First-principles data

Calculations on O2 adsorbed on bare WC(0001), ending in W (coverage 1.14 per nm², intact) with RPBE (remark: at best metastable, as a reacted form is lower in r2SCAN+rVV10) yield a shortest bond length between an O atom of the adsorbate and an W atom of the surface of 1.89 Å.